Ni3Pd (I4/mmm, #139) / r²SCAN with spin–orbit coupling / magnetocrystalline anisotropy constant 0.23 MJ/m³ / μ₀H_K 0.85 T
cubic BAs (F-43m), Be on B's site next to C on As's site / HSE / complex binding energy (positive if bound) for Fermi energy at mid-gap -0.13 eV / complex binding energy (positive if bound) for Fermi energy at the conduction band edge -0.13 eV
BaMnPtO6 (P312, #149) / r²SCAN / 1D u_rms(Ba) at 0 K 0.039 Å / 1D u_rms(Mn) at 0 K 0.038 Å / 1D u_rms(Pt) at 0 K 0.028 Å / 1D u_rms(O) at 0 K 0.057 Å
LiLaGe2 (Pnma, #62), holes / HSE06 with spin–orbit coupling / thermoelectric power at 900 K and a carrier density of 1e+20 cm⁻³ 0 μV K⁻¹ / thermoelectric power at 900 K and a carrier density of 1e+21 cm⁻³ 1 μV K⁻¹
Zr2FeIr3 (R-3m, #166) / r²SCAN with spin–orbit coupling / magnetocrystalline anisotropy constant 8.62 MJ/m³ / magnetic anisotropy energy (MAE) 5.3 meV per magnetic atom
BaCuSF (P4/nmm), interstitial F, in the growth that favours it most / r²SCAN with HSE06 band edges (remark: further charges may be stable) / formation energy with the Fermi level at midgap 0.70 eV
MgS (R3m, #160), electrons / HSE06 with spin–orbit coupling / maximum S²σ/τ at 600 K for abs(S) ≥ 100 μV/K 5.9 ×10¹⁰ W/(m K² s)
tetragonal Sn(100)/rhombohedral GeSb2Te4(0001) Schottky contact / r²SCAN+rVV10 with HSE06 band edges (remark: this method failed a lab check: a barrier's change between two metals on one substrate) / Schottky barrier to the conduction band -0.10 eV / Schottky barrier to the valence band 0.22 eV
ThOBr (R-3m, #166) / r²SCAN+rVV10 shifted to the HSE06 gap / linear absorption coefficient (direct transitions, 589 nm) 21 per μm
CaYAg (I4mm, #107) / r²SCAN / principal EFG component Vzz at the Ag site 1.15 ×10²¹ V/m² / EFG asymmetry parameter η at the Ag site 0.08
Ba2Al2O5 (Imma, #74), point defect Ti(Al), site 4a at 0 0 0 / r²SCAN with HSE06 band edges (remark: The perfect crystal gains by a distortion that a defect or a carrier set off in another calculation, so it is probably unstable at 0 K, and these numbers are for the undistorted form; Its formation energy is below zero at every Fermi level, so either the crystal takes up this defect in bulk, or a competing phase that would limit it isn't listed) / (0/−) CTL below the CBM 0.02 eV
Hf3Co8Au (P3m1, #156) / r²SCAN with spin–orbit coupling / magnetocrystalline anisotropy constant 1.62 MJ/m³ / magnetic anisotropy energy (MAE) 0.20 meV per magnetic atom / μ₀H_K 5.4 T / hardness parameter κ 1.89 / BH_max limit 114 kJ/m³
Y4Mg3Au (P4/mmm), 197Au Mössbauer spectrum / r²SCAN / electric quadrupole splitting at the gold nucleus -1.40 mm/s / principal EFG component Vzz at the Au site -13.2 ×10²¹ V/m² / EFG asymmetry parameter η at the Au site 0.00
ScNiSi3 (Cmmm, #65), holes / r²SCAN with spin–orbit coupling (remark: The undoped crystal's own electrons and holes change the coefficient by 10 μV/K or more up to 10²¹ per cm³ at 300 K, up to 10²¹ at 600 K and up to 10²¹ at 900 K, and the second set's often at heavier doping and lower temperature too. Those values hang on the overlap, and on giving electrons and holes the same relaxation time) / thermoelectric power at 600 K and a carrier density of 1e+18 cm⁻³ 5 μV K⁻¹ / thermoelectric power at 600 K and a carrier density of 1e+19 cm⁻³ 5 μV K⁻¹ / thermoelectric power at 600 K and a carrier density of 1e+20 cm⁻³ 5 μV K⁻¹ / thermoelectric power at 600 K and a carrier density of 1e+21 cm⁻³ 4 μV K⁻¹
PaOBr (P2/m) / r²SCAN+rVV10 / net magnetization 0.0 μ_B/atom
NbVC (P3m1, #156) / r²SCAN / CIE 1976 a* coordinate -1
KBS2O8 (P4/ncc), at 600 K / r²SCAN / heat-capacity-weighted anharmonic phonon linewidth as a percentage of frequency 3.6
natrotantite (Na2Ta4O11), point defect Ni(Ta), site 18e at 0.36 0 0.25, in the growth that favours it most / r²SCAN with HSE06 band edges (remark: further charges may be stable) / ΔEf(q = +3) with the Fermi energy at the VBM 0.88 eV / ΔEf(q = +2) with the Fermi energy at the VBM 1.11 eV
V3Fe (Pm-3n, #223) / r²SCAN (remark: With all its spins parallel, the crystal lies 24 meV per spin above this order in r2SCAN, which is far more than in the model. So its spins don't follow the model, and none of these values can be relied on) / mean spins by Hirshfeld partitioning (Fe) 1.56 μB
Li3Pt2Ge2 (R-3m, #166) / r²SCAN / principal EFG component Vzz at the Pt site 5.81 ×10²¹ V/m² / EFG asymmetry parameter η at the Pt site 0.00
Li2CO3(001) with a Pb(001) overlayer / r²SCAN+rVV10 / film–substrate separation 3.16 Å
NdCrO4 (I4_1/amd, #141) / r²SCAN+U shifted to the HSE06 gap (remark: 4f levels left out) / calculated offset of the absorption onset above the band gap 0.13 eV / direct-transition absorption onset at α = 10 × 10⁴ cm⁻¹ 4.25 eV / linear absorption coefficient (direct transitions, 589 nm) 0.00 per μm / theoretical maximum power conversion efficiency of a 0.5 μm thick solar cell from direct absorption 7.5 %
BaAu2Zn6 (P4/mmm, #123) / r²SCAN / magnitude of the Au quadrupole coupling constant 141 MHz / highest nuclear quadrupole resonance frequency of gold 70.3 MHz
rhombohedral LaAlO3 (R-3c), Ca on La's site next to N on O's site / PBE0 (remark: Ca_La–N_O(+6) may not be converged; Ca_La–N_O(+5) may not be converged) / (6+/5+) CTL above the VBM 0.40 eV
MnFe2Rh (I-4m2, #119) / r²SCAN with spin–orbit coupling / Mn orbital moment for magnetization along the c axis 0.016 μB / Rh orbital moment for magnetization along the c axis 0.036 μB / mL(Mn) with spins along the a direction 0.019 μB / mL(Rh) with spins along the a direction 0.041 μB
Sr(OH)Cl·4H2O (P-1, #2), holes / HSE06 with spin–orbit coupling (remark: The holes are so heavy that they may hop rather than move in bands, which the calculation assumes) / thermoelectric power at 900 K and a carrier density of 1e+18 cm⁻³ 823 μV K⁻¹ / thermoelectric power at 900 K and a carrier density of 1e+19 cm⁻³ 624 μV K⁻¹ / thermoelectric power at 900 K and a carrier density of 1e+20 cm⁻³ 426 μV K⁻¹ / thermoelectric power at 900 K and a carrier density of 1e+21 cm⁻³ 226 μV K⁻¹
BaAu2(SO4)4 (C2/m, #12) / r²SCAN / rms displacement u_rms of Ba along [100] at T = 298 K 0.138 Å / rms displacement of Ba along the b axis at 298 K 0.110 Å / root-mean-square displacement of barium along the c axis at 298 K 0.134 Å / rms displacement u_rms of Au along [100] at T = 298 K 0.141 Å / rms displacement of Au along the b axis at 298 K 0.090 Å / root-mean-square displacement of gold along the c axis at 298 K 0.139 Å
SrMgSbF (P4/nmm, #129), point defect Al(Mg), in the growth that favours it most / r²SCAN with HSE06 band edges / formation energy with the Fermi level at midgap -0.05 eV
Fe2Ni8Sn (C2/m) / r²SCAN with spin–orbit coupling / Fe orbital moment for magnetization along the b axis 0.053 μB / Fe orbital moment for magnetization along [−0.35 0 1] 0.054 μB
Ti2AuN (P6_3/mmc, #194) / r²SCAN / magnitude of the Au quadrupole coupling constant 489 MHz / highest nuclear quadrupole resonance frequency of gold 245 MHz
TaNbO5 (Cc, #9) / r²SCAN / hole polaron effective mass 7.7 m₀
Ca2Ir2Ge2B (C2/m, #12) / r²SCAN / magnitude of the Ir quadrupole coupling constant 97.2 MHz / highest nuclear quadrupole resonance frequency of iridium 51.0 MHz